Relaxed structures from a DFT study of a neutral S atom on Si's site in clean Si(001)-2×1, strained by +3.0% in its plane

They can include metastable forms and reference structures, such as a clean host or a free molecule. Learned potentials proposed many of the starting structures, and made any amorphous part.

A slab (H32SSi223), relaxed in r2SCAN+rVV10 with the first 64 atoms held:
256
Lattice="15.836 0 0 0 15.836 0 0 0 30" pbc="T T F"
H 1.154 1.98 6
H 2.805 1.98 6
H 5.113 1.98 6
H 6.764 1.98 6
H 9.072 1.98 6
H 10.723 1.98 6
H 13.031 1.98 6
H 14.682 1.98 6
H 1.154 5.939 6
H 2.805 5.939 6
H 5.113 5.939 6
H 6.764 5.939 6
H 9.072 5.939 6
H 10.723 5.939 6
H 13.031 5.939 6
H 14.682 5.939 6
H 1.154 9.898 6
H 2.805 9.898 6
H 5.113 9.898 6
H 6.764 9.898 6
H 9.072 9.898 6
H 10.723 9.898 6
H 13.031 9.898 6
H 14.682 9.898 6
H 1.154 13.857 6
H 2.805 13.857 6
H 5.113 13.857 6
H 6.764 13.857 6
H 9.072 13.857 6
H 10.723 13.857 6
H 13.031 13.857 6
H 14.682 13.857 6
Si 0 1.98 6.942
Si 3.959 1.98 6.942
Si 7.918 1.98 6.942
Si 11.877 1.98 6.942
Si 0 5.939 6.942
Si 3.959 5.939 6.942
Si 7.918 5.939 6.942
Si 11.877 5.939 6.942
Si 0 9.898 6.942
Si 3.959 9.898 6.942
Si 7.918 9.898 6.942
Si 11.877 9.898 6.942
Si 0 13.857 6.942
Si 3.959 13.857 6.942
Si 7.918 13.857 6.942
Si 11.877 13.857 6.942
Si 0 0 8.273
Si 3.959 0 8.273
Si 7.918 0 8.273
Si 11.877 0 8.273
Si 0 3.959 8.273
Si 3.959 3.959 8.273
Si 7.918 3.959 8.273
Si 11.877 3.959 8.273
Si 0 7.918 8.273
Si 3.959 7.918 8.273
Si 7.918 7.918 8.273
Si 11.877 7.918 8.273
Si 0 11.877 8.273
Si 3.959 11.877 8.273
Si 7.918 11.877 8.273
Si 11.877 11.877 8.273
Si 1.979 0 9.597
Si 5.939 0 9.605
Si 9.899 0 9.597
Si 13.856 0 9.608
Si 1.979 3.959 9.596
Si 5.938 3.959 9.604
Si 9.898 3.959 9.596
Si 13.856 3.959 9.605
Si 1.98 7.918 9.596
Si 5.939 7.918 9.604
Si 9.898 7.918 9.596
Si 13.856 7.918 9.605
Si 1.979 11.877 9.596
Si 5.939 11.877 9.604
Si 9.898 11.877 9.596
Si 13.856 11.877 9.605
Si 1.978 1.98 10.922
Si 5.939 1.98 10.935
Si 9.899 1.98 10.921
Si 13.856 1.983 10.939
Si 1.978 5.939 10.921
Si 5.939 5.938 10.934
Si 9.899 5.939 10.921
Si 13.856 5.939 10.936
Si 1.978 9.897 10.921
Si 5.939 9.898 10.934
Si 9.899 9.897 10.921
Si 13.856 9.897 10.936
Si 1.978 13.856 10.921
Si 5.939 13.856 10.935
Si 9.899 13.856 10.921
Si 13.856 13.853 10.939
Si 0.009 1.981 12.26
Si 3.95 1.979 12.255
Si 7.928 1.978 12.255
Si 11.867 1.982 12.261
Si 0.008 5.939 12.258
Si 3.95 5.937 12.253
Si 7.927 5.937 12.253
Si 11.868 5.939 12.258
Si 0.008 9.897 12.258
Si 3.95 9.899 12.253
Si 7.927 9.898 12.253
Si 11.868 9.898 12.258
Si 0.009 13.854 12.26
Si 3.95 13.857 12.255
Si 7.928 13.857 12.255
Si 11.867 13.854 12.261
Si 0.008 -0.001 13.585
Si 3.943 0 13.582
Si 7.929 0 13.584
Si 11.865 0 13.585
Si 0.014 3.963 13.59
Si 3.949 3.96 13.583
Si 7.935 3.959 13.581
Si 11.867 3.964 13.592
Si 0.006 7.918 13.586
Si 3.942 7.918 13.578
Si 7.929 7.918 13.58
Si 11.864 7.918 13.585
Si 0.013 11.872 13.59
Si 3.948 11.877 13.583
Si 7.935 11.877 13.581
Si 11.867 11.872 13.592
Si 1.976 0 14.936
Si 5.934 0 14.88
Si 9.897 0 14.937
Si 13.853 0 14.888
Si 1.986 3.958 14.944
Si 5.944 3.95 14.877
Si 9.895 3.96 14.947
Si 13.86 3.959 14.893
Si 1.978 7.918 14.938
Si 5.934 7.918 14.874
Si 9.893 7.918 14.939
Si 13.852 7.918 14.891
Si 1.986 11.877 14.944
Si 5.944 11.886 14.877
Si 9.895 11.876 14.947
Si 13.86 11.877 14.893
Si 5.939 1.976 16.2
Si 13.858 1.978 16.207
Si 5.939 5.936 16.183
Si 13.854 5.94 16.209
Si 5.939 9.901 16.183
Si 13.854 9.895 16.209
Si 5.94 13.86 16.2
Si 13.858 13.858 16.207
Si 1.976 1.977 16.279
Si 9.904 1.977 16.28
Si 1.972 5.947 16.285
Si 9.902 5.949 16.289
Si 1.972 9.889 16.284
Si 9.902 9.887 16.289
Si 1.976 13.859 16.279
Si 9.904 13.859 16.28
Si 3.998 1.97 17.56
Si 7.881 1.969 17.559
Si 11.922 1.976 17.574
Si 15.796 1.975 17.574
Si 4.017 5.904 17.56
Si 7.857 5.915 17.568
Si 11.918 5.936 17.582
Si 15.792 5.936 17.578
Si 4.017 9.931 17.56
Si 7.857 9.923 17.567
Si 11.918 9.898 17.583
Si 15.792 9.901 17.578
Si 3.999 13.865 17.56
Si 7.881 13.868 17.56
Si 11.922 13.858 17.573
Si 15.796 13.861 17.574
Si 3.951 7.917 18.817
Si 7.941 7.919 18.847
Si 4.028 0 18.895
Si 7.893 0 18.901
Si 11.954 -0.001 18.905
Si 15.805 0 18.908
Si 3.981 3.939 18.9
Si 7.86 3.941 18.893
Si 11.917 3.954 18.903
Si 15.765 3.954 18.901
Si 11.938 7.917 18.904
Si 15.792 7.918 18.895
Si 3.981 11.896 18.899
Si 7.86 11.896 18.893
Si 11.917 11.881 18.903
Si 15.765 11.882 18.9
Si 2.008 0 20.113
Si 9.929 0.001 20.115
Si 1.951 3.95 20.116
Si 9.879 3.946 20.106
Si 1.993 7.918 20.126
Si 1.951 11.888 20.116
Si 9.879 11.891 20.106
Si 9.919 7.918 20.161
Si 5.964 -0.001 20.329
Si 5.918 3.93 20.312
S 5.948 7.92 20.299
Si 5.918 11.903 20.311
Si 13.884 0 20.354
Si 13.838 3.955 20.351
Si 13.874 7.918 20.36
Si 13.838 11.881 20.351
Si 1.992 1.974 21.404
Si 9.9 1.977 21.401
Si 1.976 5.929 21.39
Si 9.895 5.912 21.401
Si 1.976 9.908 21.388
Si 9.895 9.924 21.401
Si 1.991 13.864 21.404
Si 9.9 13.861 21.4
Si 5.949 1.967 21.725
Si 13.865 1.98 21.731
Si 13.864 5.933 21.725
Si 13.863 9.901 21.724
Si 5.947 13.868 21.725
Si 13.865 13.856 21.731
Si 5.928 5.836 21.771
Si 5.929 9.994 21.766
Si 3.846 1.88 22.908
Si 11.752 1.888 22.915
Si 0.142 2.07 22.917
Si 8.049 2.072 22.909
Si 8.047 5.845 22.903
Si 0.137 5.853 22.918
Si 11.751 5.989 22.909
Si 3.811 6.063 22.899
Si 3.811 9.773 22.897
Si 11.751 9.843 22.908
Si 0.138 9.976 22.915
Si 8.046 9.99 22.902
Si 0.141 13.766 22.918
Si 8.049 13.768 22.907
Si 11.751 13.948 22.915
Si 3.845 13.958 22.909
Si 1.022 0 23.595
Si 8.925 0.002 23.589
Si 10.858 3.942 23.611
Si 2.996 3.959 23.575
Si 1.029 7.914 23.595
Si 8.857 7.918 23.61
Si 2.997 11.877 23.575
Si 10.857 11.892 23.607
Si 11.094 7.917 24.166
Si 0.77 11.866 24.246
Si 3.248 0.001 24.274
Si 11.147 0 24.259
Si 0.768 3.966 24.256
Si 8.609 3.951 24.295
Si 3.263 7.918 24.319
Si 8.611 11.888 24.286

A slab (H32SSi223), relaxed in r2SCAN+rVV10 with the first 64 atoms held:
256
Lattice="15.836 0 0 0 15.836 0 0 0 30" pbc="T T F"
H 1.154 1.98 6
H 2.805 1.98 6
H 5.113 1.98 6
H 6.764 1.98 6
H 9.072 1.98 6
H 10.723 1.98 6
H 13.031 1.98 6
H 14.682 1.98 6
H 1.154 5.939 6
H 2.805 5.939 6
H 5.113 5.939 6
H 6.764 5.939 6
H 9.072 5.939 6
H 10.723 5.939 6
H 13.031 5.939 6
H 14.682 5.939 6
H 1.154 9.898 6
H 2.805 9.898 6
H 5.113 9.898 6
H 6.764 9.898 6
H 9.072 9.898 6
H 10.723 9.898 6
H 13.031 9.898 6
H 14.682 9.898 6
H 1.154 13.857 6
H 2.805 13.857 6
H 5.113 13.857 6
H 6.764 13.857 6
H 9.072 13.857 6
H 10.723 13.857 6
H 13.031 13.857 6
H 14.682 13.857 6
Si 0 1.98 6.942
Si 3.959 1.98 6.942
Si 7.918 1.98 6.942
Si 11.877 1.98 6.942
Si 0 5.939 6.942
Si 3.959 5.939 6.942
Si 7.918 5.939 6.942
Si 11.877 5.939 6.942
Si 0 9.898 6.942
Si 3.959 9.898 6.942
Si 7.918 9.898 6.942
Si 11.877 9.898 6.942
Si 0 13.857 6.942
Si 3.959 13.857 6.942
Si 7.918 13.857 6.942
Si 11.877 13.857 6.942
Si 0 0 8.273
Si 3.959 0 8.273
Si 7.918 0 8.273
Si 11.877 0 8.273
Si 0 3.959 8.273
Si 3.959 3.959 8.273
Si 7.918 3.959 8.273
Si 11.877 3.959 8.273
Si 0 7.918 8.273
Si 3.959 7.918 8.273
Si 7.918 7.918 8.273
Si 11.877 7.918 8.273
Si 0 11.877 8.273
Si 3.959 11.877 8.273
Si 7.918 11.877 8.273
Si 11.877 11.877 8.273
Si 1.979 0 9.601
Si 5.938 0 9.604
Si 9.897 0 9.597
Si 13.857 0 9.604
Si 1.979 3.96 9.598
Si 5.938 3.959 9.604
Si 9.898 3.959 9.596
Si 13.857 3.959 9.604
Si 1.979 7.918 9.597
Si 5.938 7.918 9.603
Si 9.897 7.918 9.595
Si 13.857 7.918 9.603
Si 1.98 11.876 9.598
Si 5.938 11.877 9.604
Si 9.898 11.877 9.596
Si 13.857 11.877 9.604
Si 1.979 1.982 10.927
Si 5.937 1.979 10.935
Si 9.898 1.98 10.921
Si 13.858 1.98 10.935
Si 1.979 5.94 10.923
Si 5.938 5.939 10.934
Si 9.898 5.939 10.919
Si 13.857 5.939 10.934
Si 1.979 9.895 10.923
Si 5.938 9.897 10.934
Si 9.898 9.897 10.919
Si 13.857 9.897 10.934
Si 1.979 13.854 10.927
Si 5.937 13.856 10.935
Si 9.898 13.856 10.921
Si 13.858 13.856 10.935
Si 0.006 1.983 12.262
Si 3.952 1.983 12.261
Si 7.926 1.979 12.254
Si 11.87 1.979 12.254
Si 0.007 5.941 12.257
Si 3.952 5.942 12.257
Si 7.927 5.939 12.253
Si 11.869 5.94 12.253
Si 0.007 9.894 12.257
Si 3.952 9.895 12.257
Si 7.927 9.897 12.253
Si 11.869 9.896 12.253
Si 0.006 13.852 12.262
Si 3.952 13.853 12.261
Si 7.925 13.857 12.254
Si 11.87 13.858 12.254
Si 0.013 -0.001 13.586
Si 3.949 0 13.586
Si 7.932 0 13.583
Si 11.869 0 13.584
Si 0.007 3.966 13.59
Si 3.948 3.967 13.588
Si 7.925 3.959 13.58
Si 11.864 3.96 13.578
Si 0.011 7.918 13.589
Si 3.952 7.918 13.589
Si 7.933 7.918 13.581
Si 11.869 7.918 13.583
Si 0.007 11.869 13.59
Si 3.948 11.869 13.588
Si 7.925 11.876 13.58
Si 11.865 11.876 13.578
Si 1.981 0 14.941
Si 5.942 0 14.883
Si 9.901 0 14.938
Si 13.859 0 14.888
Si 1.978 3.965 14.94
Si 5.94 3.969 14.891
Si 9.895 3.954 14.926
Si 13.846 3.969 14.89
Si 1.982 7.918 14.941
Si 5.948 7.918 14.89
Si 9.901 7.918 14.935
Si 13.854 7.918 14.893
Si 1.978 11.871 14.94
Si 5.94 11.867 14.891
Si 9.895 11.882 14.926
Si 13.846 11.867 14.889
Si 5.933 1.984 16.194
Si 13.86 1.987 16.197
Si 5.95 5.95 16.219
Si 13.845 5.947 16.22
Si 5.95 9.886 16.218
Si 13.845 9.89 16.22
Si 13.86 13.848 16.197
Si 5.933 13.852 16.194
Si 1.98 1.985 16.276
Si 9.897 1.983 16.274
Si 1.981 5.943 16.283
Si 9.898 5.929 16.264
Si 1.981 9.893 16.283
Si 9.898 9.906 16.264
Si 1.98 13.851 16.276
Si 9.897 13.853 16.274
Si 3.999 1.981 17.564
Si 7.871 1.987 17.554
Si 11.922 1.988 17.559
Si 15.796 1.987 17.564
Si 4.004 5.943 17.571
Si 7.905 5.936 17.58
Si 11.891 5.937 17.584
Si 15.792 5.939 17.57
Si 4.005 9.892 17.571
Si 7.905 9.9 17.58
Si 11.891 9.898 17.583
Si 15.792 9.898 17.571
Si 7.87 13.85 17.554
Si 11.922 13.846 17.559
Si 15.796 13.848 17.564
Si 3.999 13.854 17.565
Si 3.99 0 18.887
Si 7.829 0 18.865
Si 11.935 -0.001 18.867
Si 15.775 0 18.875
Si 4.034 3.962 18.892
Si 7.871 3.957 18.902
Si 11.953 3.96 18.911
Si 15.806 3.963 18.903
Si 4.026 7.918 18.9
Si 7.967 7.919 18.906
Si 11.799 7.918 18.908
Si 15.741 7.918 18.889
Si 4.035 11.873 18.893
Si 7.871 11.879 18.902
Si 11.953 11.875 18.911
Si 15.806 11.873 18.903
Si 9.88 -0.001 20.02
Si 1.954 -0.001 20.095
Si 9.913 3.824 20.078
Si 2.011 3.961 20.107
Si 1.955 7.918 20.096
S 9.882 7.92 20.062
Si 2.013 11.874 20.107
Si 9.913 12.008 20.078
Si 5.908 0 20.329
Si 13.85 0.001 20.315
Si 13.777 7.918 20.343
Si 5.957 3.955 20.35
Si 13.883 3.959 20.355
Si 5.983 7.918 20.355
Si 5.958 11.88 20.351
Si 13.883 11.877 20.354
Si 9.869 1.879 21.338
Si 9.869 13.952 21.337
Si 1.982 1.976 21.385
Si 1.985 5.945 21.384
Si 1.982 9.889 21.385
Si 1.983 13.859 21.386
Si 5.936 1.971 21.71
Si 13.885 1.964 21.703
Si 5.933 5.936 21.726
Si 13.895 5.948 21.721
Si 5.933 9.9 21.727
Si 13.896 9.888 21.721
Si 5.935 13.864 21.712
Si 13.883 13.872 21.703
Si 9.873 5.237 21.898
Si 9.873 10.593 21.897
Si 11.747 1.976 22.822
Si 11.746 13.858 22.822
Si 0.143 1.877 22.915
Si 8.058 1.868 22.858
Si 3.831 2.066 22.901
Si 3.827 5.855 22.905
Si 0.157 6.05 22.919
Si 0.155 9.789 22.92
Si 3.826 9.983 22.906
Si 3.832 13.766 22.906
Si 0.143 13.957 22.915
Si 8.058 13.968 22.858
Si 11.85 6 22.988
Si 7.964 6.084 23.016
Si 7.963 9.75 23.015
Si 11.851 9.835 22.991
Si 10.787 0 23.628
Si 1.009 3.961 23.601
Si 2.95 7.92 23.62
Si 1.01 11.875 23.605
Si 2.954 15.834 23.613
Si 10.832 7.918 23.748
Si 8.685 3.977 23.753
Si 8.685 11.857 23.75
Si 10.992 3.987 23.858
Si 10.991 11.848 23.858
Si 3.232 3.959 24.239
Si 3.235 11.875 24.249
Si 0.731 -0.001 24.281
Si 8.563 -0.001 24.305
Si 0.725 7.919 24.309
Si 8.582 7.917 24.397

A slab (H32SSi223), relaxed in r2SCAN+rVV10 with the first 64 atoms held:
256
Lattice="15.836 0 0 0 15.836 0 0 0 30" pbc="T T F"
H 1.154 1.98 6
H 2.805 1.98 6
H 5.113 1.98 6
H 6.764 1.98 6
H 9.072 1.98 6
H 10.723 1.98 6
H 13.031 1.98 6
H 14.682 1.98 6
H 1.154 5.939 6
H 2.805 5.939 6
H 5.113 5.939 6
H 6.764 5.939 6
H 9.072 5.939 6
H 10.723 5.939 6
H 13.031 5.939 6
H 14.682 5.939 6
H 1.154 9.898 6
H 2.805 9.898 6
H 5.113 9.898 6
H 6.764 9.898 6
H 9.072 9.898 6
H 10.723 9.898 6
H 13.031 9.898 6
H 14.682 9.898 6
H 1.154 13.857 6
H 2.805 13.857 6
H 5.113 13.857 6
H 6.764 13.857 6
H 9.072 13.857 6
H 10.723 13.857 6
H 13.031 13.857 6
H 14.682 13.857 6
Si 0 1.98 6.942
Si 3.959 1.98 6.942
Si 7.918 1.98 6.942
Si 11.877 1.98 6.942
Si 0 5.939 6.942
Si 3.959 5.939 6.942
Si 7.918 5.939 6.942
Si 11.877 5.939 6.942
Si 0 9.898 6.942
Si 3.959 9.898 6.942
Si 7.918 9.898 6.942
Si 11.877 9.898 6.942
Si 0 13.857 6.942
Si 3.959 13.857 6.942
Si 7.918 13.857 6.942
Si 11.877 13.857 6.942
Si 0 0 8.273
Si 3.959 0 8.273
Si 7.918 0 8.273
Si 11.877 0 8.273
Si 0 3.959 8.273
Si 3.959 3.959 8.273
Si 7.918 3.959 8.273
Si 11.877 3.959 8.273
Si 0 7.918 8.273
Si 3.959 7.918 8.273
Si 7.918 7.918 8.273
Si 11.877 7.918 8.273
Si 0 11.877 8.273
Si 3.959 11.877 8.273
Si 7.918 11.877 8.273
Si 11.877 11.877 8.273
Si 1.979 0 9.601
Si 5.937 0 9.604
Si 9.897 0 9.597
Si 13.857 0 9.604
Si 1.98 3.96 9.598
Si 5.938 3.959 9.604
Si 9.898 3.959 9.596
Si 13.857 3.959 9.604
Si 1.979 7.918 9.597
Si 5.938 7.918 9.603
Si 9.897 7.918 9.595
Si 13.857 7.918 9.603
Si 1.98 11.876 9.598
Si 5.938 11.877 9.604
Si 9.898 11.877 9.596
Si 13.857 11.877 9.604
Si 1.979 1.982 10.927
Si 5.937 1.98 10.935
Si 9.897 1.98 10.921
Si 13.858 1.98 10.935
Si 1.98 5.94 10.923
Si 5.938 5.939 10.934
Si 9.897 5.939 10.919
Si 13.858 5.939 10.934
Si 1.98 9.896 10.923
Si 5.938 9.897 10.934
Si 9.897 9.897 10.919
Si 13.858 9.897 10.934
Si 1.979 13.854 10.927
Si 5.936 13.856 10.935
Si 9.897 13.856 10.921
Si 13.858 13.856 10.935
Si 0.007 1.983 12.262
Si 3.952 1.984 12.262
Si 7.925 1.979 12.254
Si 11.87 1.979 12.254
Si 0.008 5.941 12.257
Si 3.952 5.942 12.257
Si 7.926 5.939 12.253
Si 11.869 5.94 12.252
Si 0.008 9.894 12.257
Si 3.951 9.895 12.257
Si 7.926 9.897 12.253
Si 11.869 9.897 12.252
Si 0.007 13.853 12.262
Si 3.952 13.853 12.262
Si 7.924 13.857 12.254
Si 11.87 13.858 12.254
Si 0.014 0 13.587
Si 3.948 0.001 13.586
Si 7.93 0 13.583
Si 11.869 0 13.584
Si 0.008 3.966 13.59
Si 3.948 3.968 13.589
Si 7.924 3.96 13.58
Si 11.866 3.96 13.577
Si 0.013 7.918 13.59
Si 3.952 7.918 13.59
Si 7.931 7.918 13.581
Si 11.869 7.918 13.582
Si 0.008 11.869 13.59
Si 3.948 11.869 13.589
Si 7.924 11.876 13.58
Si 11.866 11.876 13.578
Si 1.981 0 14.943
Si 5.94 0 14.884
Si 9.9 0 14.936
Si 13.86 0 14.887
Si 1.978 3.965 14.942
Si 5.94 3.969 14.893
Si 9.895 3.954 14.924
Si 13.848 3.969 14.889
Si 1.982 7.918 14.943
Si 5.947 7.918 14.891
Si 9.9 7.918 14.932
Si 13.856 7.918 14.892
Si 1.978 11.871 14.942
Si 5.94 11.867 14.893
Si 9.895 11.882 14.924
Si 13.848 11.867 14.889
Si 5.93 1.984 16.196
Si 13.863 1.987 16.196
Si 5.947 5.95 16.221
Si 13.85 5.947 16.219
Si 5.947 9.886 16.221
Si 13.85 9.889 16.219
Si 13.863 13.849 16.197
Si 5.929 13.853 16.196
Si 1.981 1.985 16.278
Si 9.896 1.983 16.271
Si 1.982 5.943 16.286
Si 9.898 5.93 16.261
Si 1.982 9.893 16.286
Si 9.897 9.906 16.261
Si 1.98 13.851 16.278
Si 9.896 13.853 16.271
Si 3.998 1.983 17.571
Si 7.87 1.987 17.551
Si 11.922 1.988 17.553
Si 15.797 1.987 17.568
Si 4.004 5.942 17.579
Si 7.906 5.937 17.579
Si 11.892 5.937 17.577
Si 15.794 5.939 17.574
Si 4.004 9.893 17.578
Si 7.905 9.899 17.579
Si 11.892 9.898 17.576
Si 15.793 9.898 17.575
Si 11.921 13.845 17.554
Si 15.797 13.849 17.567
Si 3.997 13.853 17.571
Si 7.869 13.851 17.551
Si 3.986 0 18.891
Si 7.825 0.001 18.862
Si 11.94 -0.001 18.86
Si 15.784 0 18.88
Si 4.025 3.961 18.903
Si 7.864 3.957 18.9
Si 11.957 3.961 18.901
Si 15.81 3.963 18.905
Si 4.023 7.918 18.907
Si 7.964 7.918 18.905
Si 11.808 7.918 18.9
Si 15.751 7.918 18.895
Si 4.024 11.874 18.901
Si 7.864 11.88 18.899
Si 11.955 11.873 18.904
Si 15.809 11.873 18.905
Si 9.881 0 20.007
Si 1.958 -0.001 20.112
Si 9.914 3.83 20.063
Si 2.005 3.959 20.125
Si 1.96 7.917 20.116
S 9.888 7.921 20.053
Si 2.005 11.875 20.124
Si 9.912 12.004 20.065
Si 5.907 0.002 20.327
Si 13.882 3.959 20.347
Si 13.781 7.92 20.338
Si 13.881 11.877 20.348
Si 13.853 15.834 20.31
Si 5.953 3.957 20.353
Si 5.983 7.916 20.356
Si 5.953 11.879 20.351
Si 9.867 1.886 21.323
Si 9.867 13.95 21.324
Si 1.98 1.974 21.399
Si 1.984 5.942 21.399
Si 1.98 9.891 21.398
Si 1.981 13.859 21.399
Si 5.921 1.969 21.712
Si 13.895 1.965 21.694
Si 5.92 5.939 21.73
Si 13.904 5.947 21.713
Si 5.919 9.895 21.727
Si 13.903 9.892 21.718
Si 5.921 13.869 21.709
Si 13.896 13.868 21.698
Si 9.875 5.259 21.875
Si 9.864 10.579 21.882
Si 8.053 1.871 22.847
Si 11.754 1.981 22.807
Si 11.753 13.855 22.81
Si 8.052 13.97 22.846
Si 0.14 1.876 22.922
Si 3.824 2.063 22.917
Si 3.819 5.851 22.923
Si 0.154 6.043 22.925
Si 0.155 9.793 22.929
Si 3.819 9.977 22.916
Si 3.827 13.77 22.914
Si 0.145 13.952 22.924
Si 11.851 5.997 22.977
Si 7.965 6.1 23.008
Si 7.953 9.743 23.018
Si 11.845 9.844 22.978
Si 10.769 0.001 23.598
Si 0.995 3.956 23.587
Si 2.951 7.915 23.612
Si 1.012 11.875 23.59
Si 2.953 15.834 23.604
Si 8.691 3.989 23.74
Si 8.68 11.854 23.747
Si 10.984 3.99 23.815
Si 10.842 7.919 23.809
Si 10.976 11.849 23.819
Si 8.56 0.002 24.284
Si 3.219 3.954 24.269
Si 0.723 7.917 24.317
Si 3.241 11.874 24.269
Si 0.723 15.833 24.3
Si 8.56 7.918 24.418
